Simulation summary

Within r2SCAN+U, KLiMnAs2O6 (P21) is found to have a calculated density of 3.25 g/cm3 and an energy above the lowest-energy combination of other phases of 48 meV/atom.
Within r²SCAN, the strontium tantalum oxide Sr₃Ta₂O₇ (No. 63) is found to have a calculated density of 7.32 g/cm3, an energy above the lowest-energy combination of other phases of 78 meV/atom, an E_coh of 6.53 eV/atom and a density of states at the Fermi level of 0.20 per eV per atom.
Within r2SCAN+rVV10, the lead yttrium fluoride PbY₂F₈ (No. 12) is found to have a calculated density of 6.13 g/cm3, an energy above the lowest-energy combination of other phases of 29 meV/atom and an E_coh of 5.71 eV/atom.
Within r2SCAN+U, gamma-FeO(OH) (No. 36) is found to have a calculated density of 3.95 g/cm3 and an energy above the lowest-energy combination of other phases of 25 meV/atom. Experiment gives FeO(OH) (Cmc21) a density of 3.961 g/cm³ (lepidocrocite, X-ray).
VAlSi14C16 (P3m1) was studied in r²SCAN, where its calculated density equals 3.27 g/cm3 and its E_coh equals 6.32 eV/atom.
the lanthanum palladium germanide La₃Pd₂₀Ge₆ (No. 225) was studied in GGA-PBEsol, where its calculated density equals 10.29 g/cm3, its energy above the lowest-energy combination of other phases equals 6 meV/atom and its density of states at the Fermi level equals 0.40 per eV per atom.
Within r²SCAN, the magnesium iridium germanide MgIr₃Ge₂ (No. 62) is found to have a calculated density of 13.39 g/cm3, an energy above the lowest-energy combination of other phases of 77 meV/atom, an E_coh of 5.46 eV/atom and a density of states at the Fermi level of 0.32 per eV per atom.
intermetallic PdAg₄Au₇ (No. 164) was studied in r²SCAN, where its calculated density equals 15.44 g/cm3, its energy above the lowest-energy combination of other phases equals 40 meV/atom, its E_coh equals 3.34 eV/atom and its density of states at the Fermi level equals 0.27 per eV per atom.